DFT results

CCHCHCO(a) → CHCHC(a) + CO(a) on the ruthenium (0001) surface / RPBE//rev-vdW-DF2 (remark: not checked against measurements) / reaction energy with each species adsorbed separately -0.56 eV